{"formula": "Rb3Li2RhF9", "sg": "P-3m1", "xc": "r²SCAN", "saturation magnetic polarisation J_s [T]": 0.052}
{"formula": "Hf3Zr3MnTe2", "sg": "P-62m", "xc": "r²SCAN", "saturation magnetic polarisation J_s [T]": 0.13, "spin polarisation P(E_F) [%]": 4}
{"formula": "L12 Mn3Rh", "sg": "Pm-3m", "xc": "r²SCAN", "saturation magnetic polarisation J_s [T]": 0.80, "spin polarisation P(E_F) [%]": -53}
{"formula": "Ba2CaCuFe2F14", "sg": "C2/c", "xc": "r2SCAN+U", "saturation magnetic polarisation J_s [T]": 0.38}
{"formula": "Sc2ZrNi9", "sg": "P63/mmc", "xc": "r²SCAN", "saturation magnetic polarisation J_s [T]": 0.073, "spin polarisation P(E_F) [%]": -26}
{"formula": "EuGe2O5", "sg": "C2/c", "xc": "r²SCAN", "saturation magnetic polarisation J_s [T]": 0.83, "spin polarisation P(E_F) [%]": 91}
{"formula": "CoRhPt", "sg": "I4mm", "xc": "r²SCAN", "saturation magnetic polarisation J_s [T]": 1.00, "spin polarisation P(E_F) [%]": -39}
{"formula": "Ba3PaV2O9", "sg": "Cm", "xc": "r2SCAN+U", "saturation magnetic polarisation J_s [T]": 0.17}
{"formula": "Zr2CrIn", "sg": "P4/mmm", "xc": "r²SCAN", "saturation magnetic polarisation J_s [T]": 0.11, "spin polarisation P(E_F) [%]": -65}
{"formula": "Li2PbNpCl8", "sg": "P-1", "xc": "r2SCAN+U", "saturation magnetic polarisation J_s [T]": 0.10}
{"formula": "Ni3RhPt12", "sg": "P4/mmm", "xc": "r²SCAN", "saturation magnetic polarisation J_s [T]": 0.37, "spin polarisation P(E_F) [%]": -36}
{"formula": "La4FeRu3As4O4", "sg": "P-42m", "xc": "r²SCAN", "saturation magnetic polarisation J_s [T]": 0.051, "spin polarisation P(E_F) [%]": 31}
{"formula": "Co2MnAl", "sg": "P4/mmm", "observed": "Co2MnAl (Fm-3m): saturation magnetisation 0.988 T (bulk)", "xc": "r²SCAN", "saturation magnetic polarisation J_s [T]": 1.05, "spin polarisation P(E_F) [%]": 60}
{"formula": "YMn2BC", "sg": "Cm", "xc": "r²SCAN", "saturation magnetic polarisation J_s [T]": 0.20, "spin polarisation P(E_F) [%]": 5}
{"formula": "Mg2HfVO6", "sg": "P1", "xc": "r2SCAN+U", "saturation magnetic polarisation J_s [T]": 0.11}
{"formula": "Y6PdBi2", "sg": "P-62m", "xc": "r2SCAN+rVV10", "saturation magnetic polarisation J_s [T]": 0.20, "spin polarisation P(E_F) [%]": 24}
{"formula": "Ba6Sr3Pt", "sg": "Cmcm", "xc": "r²SCAN", "saturation magnetic polarisation J_s [T]": 0.002, "spin polarisation P(E_F) [%]": 3}
{"formula": "Mn2Ni5As3", "sg": "Cmc21", "xc": "r²SCAN", "saturation magnetic polarisation J_s [T]": 0.65, "spin polarisation P(E_F) [%]": -2}
{"formula": "Li4V2F9", "sg": "P-3c1", "xc": "r2SCAN+U", "saturation magnetic polarisation J_s [T]": 0.39}
{"formula": "CoIr5Ga4", "sg": "P4/mmm", "xc": "r²SCAN", "saturation magnetic polarisation J_s [T]": 0.23, "spin polarisation P(E_F) [%]": -33}
{"formula": "U(BH4)3", "sg": "Fm-3c", "xc": "r²SCAN", "saturation magnetic polarisation J_s [T]": 0.19}
{"formula": "Cs4KCr3Cl12", "sg": "I4/mmm", "xc": "r2SCAN+U+rVV10", "saturation magnetic polarisation J_s [T]": 0.23}
{"formula": "La2NiBeI", "sg": "P-6m2", "xc": "r2SCAN+rVV10", "saturation magnetic polarisation J_s [T]": 0.009, "spin polarisation P(E_F) [%]": -6}
{"formula": "LiV2Br6", "sg": "P-31m", "xc": "r2SCAN+U+rVV10", "saturation magnetic polarisation J_s [T]": 0.26, "spin polarisation P(E_F) [%]": 100}